First-principles data

Crystal; Space group; System; Theory; Remark; Result
beta-gallia; -; complex of an Al dopant on a Ga site and an O vacancy (Al_Ga–V_O), Ga site with 6 O neighbours at a mean 2.00 Å and O site with 4 Ga neighbours at a mean 2.01 Å, magnetic moment 0 μ_B at q = +2 and 1 μ_B at q = +1, metastable configuration at q = +1; HISS; "one charge is never the lowest (negative U); it has rearranged away from the named sites; the pair isn't bound at some charges; the host also self-traps holes; such barriers missed their lab check, and real ones can be far lower"; ΔE_b for hole capture, q = +1 (classical, from potential energy curves along the configuration coordinate) 2.11 eV
monoclinic hafnium dioxide; P21/c, monoclinic; complex of a N dopant on an O site and an O vacancy (N_O–V_O), O sites: CN = 3 to Hf, d_avg = 2.08 Å, and CN = 3 to Hf, d_avg = 2.08 Å, M = 1 μB (q = +2), 0 μB (q = +1), metastable at q = +1; r2SCAN; "one charge is never the lowest (negative U); such barriers missed their lab check, and real ones can be far lower"; "classical electron-capture energy barrier from the crossing of the configuration-coordinate curves, initial charge +2 1.30 eV; E_b (Marcus), electron capture, q = +2 1.28 eV"
IGZO; P2/m, monoclinic; complex of a Si dopant on a Ga site and an interstitial F atom (Si_Ga–F_i), ordered-cation model, N↑ − N↓ equivalent to 1 μB at q = +1 and 0 μB at q = 0, q = 0 not in its lowest-energy configuration but a metastable one; HISS; "the same atoms are lower as another defect; one vibration describes it poorly; such barriers missed their lab check, and real ones can be far lower"; "classical electron-capture energy barrier from the crossing of the configuration-coordinate curves, initial charge +1 0.17 eV; E_b (Marcus), electron capture, q = +1 0.14 eV; ΔE_b for hole capture, q = 0 (classical, from potential energy curves along the configuration coordinate) 0.04 eV; non-radiative hole-capture barrier by Marcus theory, starting from charge state 0 0.04 eV"
corundum (aluminium oxide); -; complex of a C dopant on an Al site and an O vacancy (C_Al–V_O), spin state with total moment 1 μB for defect charge 0 and 2 μB for defect charge -1; HSE06; "it has rearranged away from the named sites; one charge is never the lowest (negative U); the same atoms are lower as another defect; the carrier changes its orbital on the way; one vibration describes it poorly; from an extrapolated curve; such barriers missed their lab check, and real ones can be far lower"; classical electron-capture energy barrier from the crossing of the configuration-coordinate curves, initial charge 0 0.08 eV
beta-silicon nitride; -; complex of a Mg dopant on a Si site and an interstitial H atom (Mg_Si–H_i), overall spin moment 1 μB when the defect charge is 0, 0 μB when it is -1, metastable arrangement when it is -1; r2SCAN; "from an extrapolated curve; such barriers missed their lab check, and real ones can be far lower"; "ΔE_b for hole capture, q = -1 (classical, from potential energy curves along the configuration coordinate) 0.01 eV; non-radiative hole-capture barrier by Marcus theory, starting from charge state -1 0.02 eV"
B4 zinc(II) oxide; -; Te dopant on an O site (Te_O), spin state with total moment 0 μB for defect charge +2 and 1 μB for defect charge +1; HSE06; "a lower electronic state was found; one vibration describes it poorly; from an extrapolated curve; such barriers missed their lab check, and real ones can be far lower"; "classical electron-capture energy barrier from the crossing of the configuration-coordinate curves, initial charge +2 0.00 eV; E_b (Marcus), electron capture, q = +2 0.00 eV; non-radiative hole-capture barrier by Marcus theory, starting from charge state +1 0.10 eV"
4H-SiC; P63mc; Al on Si's site next to interstitial H, on the quasi-cubic site of Si, net spin 1 μB at charge -1 and 0 μB at charge -2; HISS; "one charge is never the lowest (negative U); the pair isn't bound at some charges; from an extrapolated curve; such barriers missed their lab check, and real ones can be far lower"; ΔE_b for hole capture, q = -2 (classical, from potential energy curves along the configuration coordinate) 0.75 eV
cubic Y2O3; Ia-3; Ni on Y's site, on the Y site with 6 O neighbours at a mean 2.28 Å, net spin 1 μB at charge +2 and 0 μB at charge +1, in a metastable form at charge +2; HSE06; "the same atoms are lower as another defect; from an extrapolated curve; such barriers missed their lab check, and real ones can be far lower"; classical electron-capture energy barrier from the crossing of the configuration-coordinate curves, initial charge +2 1.94 eV
wurtzite aluminum nitride; -; complex of a Ti dopant on an Al site and an interstitial H atom (Ti_Al–H_i), overall spin moment 0 μB when the defect charge is +2, 1 μB when it is +1, metastable arrangement when it is +2; DD-r2SCAN; "one charge is never the lowest (negative U); the pair isn't bound at some charges; from an extrapolated curve; such barriers missed their lab check, and real ones can be far lower"; classical electron-capture energy barrier from the crossing of the configuration-coordinate curves, initial charge +2 2.42 eV
monoclinic ZrO2; P21/c; Pd on Zr's site, net spin 1 μB at charge -1 and 0 μB at charge -2, in a metastable form at charge -2; DD-r2SCAN; "a lower electronic state was found; the host also self-traps holes; such barriers missed their lab check, and real ones can be far lower"; "ΔE_b for hole capture, q = -2 (classical, from potential energy curves along the configuration coordinate) 1.85 eV; non-radiative hole-capture barrier by Marcus theory, starting from charge state -2 1.51 eV"
A-lanthanum(III) oxide; -; Hf dopant on a La site (Hf_La), overall spin moment 1 μB when the defect charge is 0, 0 μB when it is -1, metastable arrangement when it is 0; HSE06; "one charge is never the lowest (negative U); such barriers missed their lab check, and real ones can be far lower"; "classical electron-capture energy barrier from the crossing of the configuration-coordinate curves, initial charge 0 0.03 eV; E_b (Marcus), electron capture, q = 0 0.04 eV"